First-principles data

crystal; system; theory; remark; ⁷¹Ga C_Q [MHz]
a-InGaZnO4 cooled at a rate of 3 × 10¹² K/s; "Ga atom (bonded to 4 O; 2.67 Å from the defect) at an O vacancy (charge +2; the missing O was bonded to 1 In, 1 Ga and 2 Zn; nearest metals Zn at 2.2 Å, In at 2.5 Å, Ga at 2.7 Å, Zn at 3.0 Å and In at 3.5 Å)"; LAK on r2SCAN geometries; "such values missed their lab check; a learned potential made the glass; includes a lasting rearrangement of the glass"; -26.2